bare β-Ga2O3(010), surface O atom (bonded to 2 Ga, and to Mo of the adsorbate; 0.1 Å above the adsorbate-free surface's top heavy atom) beside the adsorbed product of the step MoO2Cl2 → MoO2Cl* + Cl*, coverage 0.73 per nm²
functional: PBEsol ΔSCF on r²SCAN+rVV10 geometries
remark: its lab check passed, but had no case like this; the surface is metastable, as it has a lower form; the product may have lower forms
binding energy E_b of the oxygen 1s level with respect to the vacuum level of the surface without adsorbates (calibrated to one measured line): 537.42 eV
O 1s binding energy shift relative to the substrate peak: 0.99 eV

bare monoclinic HfO2(001), surface O atom (bonded to 2 Hf, and to C of the adsorbate; 0.2 Å above the adsorbate-free surface's top heavy atom) beside intact adsorbed acetylacetone (enol), coverage 0.95 per nm²
functional: r²SCAN ΔSCF on r²SCAN+rVV10 geometries
remark: its lab check passed, but had no case like this; the surface is metastable, as it has a lower form; at best metastable, as a reacted form is lower; a bond of the surface opens
binding energy E_b of the oxygen 1s level with respect to the vacuum level of the surface without adsorbates (calibrated to one measured line): 537.02 eV
O 1s binding energy shift relative to the substrate peak: 0.97 eV
initial-state part of BE(O 1s) − BE(substrate O 1s): 0.51 eV
final-state (screening) contribution to the O 1s binding energy shift from the substrate line: 0.46 eV

α-cristobalite SiO2(101) surface with 4.9 single silanol groups per nm², surface O atom (bonded to Si, and to Hf of the adsorbate; 0.4 Å below the adsorbate-free surface's top heavy atom) beside the adsorbed product of the step O-Hf(C5H5)(NMe2)2* + H2O → O-Hf(C5H5)(NMe2)(OH)* + HNMe2 (earlier: HfCp(NMe2)3 binds at O-H and loses NMe2 as HNMe2), θ = 0.61 nm⁻²
functional: HSE06 ΔSCF on r²SCAN+rVV10 geometries
remark: its lab check passed, but had no case like this; the product may have lower forms
binding energy E_b of the oxygen 1s level with respect to the vacuum level of the surface without adsorbates (calibrated to one measured line): 536.59 eV
O 1s binding energy shift relative to the substrate peak: -1.36 eV

Mo(110), with half a layer of O in threefold hollows (2×1), O atom (in C2H5O; bonded to C, and to 3 Mo of the surface) of reacted Si(OEt)4 (split into C6H15O3Si (on Mo and O) and C2H5O (on Mo)), coverage 0.89 per nm²
functional: PBEsol ΔSCF on r²SCAN+rVV10 geometries
remark: its lab check passed, but had no case like this; other products may be lower
binding energy E_b of the oxygen 1s level with respect to the Fermi energy after calibration to one experimental line: 532.13 eV

fully oxygen-covered TiN(111), with the O adatoms extending the N sublattice and a third of them carrying H, surface O atom (bonded to 3 Ti; level with the adsorbate-free surface's top heavy atom) beside reacted O2 (turned into HO2 (with H from the slab, on Ti)), θ = 1.08 nm⁻²
functional: RPBE ΔSCF on r²SCAN+rVV10 geometries
remark: its lab check passed, but had no case like this; an idealized termination; other products may be lower
binding energy E_b of the oxygen 1s level with respect to the Fermi energy after calibration to one experimental line: 530.48 eV

hydroxylated anatase TiO2(001) surface (4.7 terminal OH/nm²), surface O atom (bonded to 3 Ti; 1.9 Å below the surface's top heavy atom; one of 9 alike)
functional: r²SCAN ΔSCF on r²SCAN+rVV10 geometries
remark: the real surface's full reconstruction is left out
O 1s binding energy (referenced to the vacuum level, calibrated to one measured line): 535.79 eV
O 1s binding energy shift relative to the substrate peak: 0.14 eV
initial-state part of BE(O 1s) − BE(substrate O 1s): -0.07 eV
final-state (screening) contribution to the O 1s binding energy shift from the substrate line: 0.21 eV

slab of orthorhombic Hf0.5Zr0.5O2 between the (001) faces of two tungsten electrodes, O atom (bonded to 1 W at 1.96 Å and 2 Zr at 2.07 to 2.14 Å; 1.9 Å into the orthorhombic Hf0.5Zr0.5O2 from the electrode's outer plane that the polarization points away from) in a stack
functional: LAK ΔSCF on r²SCAN geometries
remark: atoms' shifts narrowly missed their lab check; one small model of the interface; the oxide's binding energies are probably too high
binding energy of the oxygen 1s core level from the Fermi energy, calibrated using one experimental line: 530.60 eV

bare, unpassivated amorphous InGaZnO4, O atom (bonded to Ru, and to Ga of the surface) of intact adsorbed RuO4, θ = 0.86 nm⁻²
functional: r²SCAN ΔSCF on r²SCAN+rVV10 geometries
remark: its lab check passed, but had no case like this; one small patch, and a learned potential made the glass; less sure, as electrons probably drifted into a level that the hole pulls down
binding energy E_b of the oxygen 1s level with respect to the vacuum level of the surface without adsorbates (calibrated to one measured line): 536.36 eV
O 1s binding energy shift relative to the substrate peak: 0.32 eV
final-state (screening) contribution to the O 1s binding energy shift from the substrate line: -1.49 eV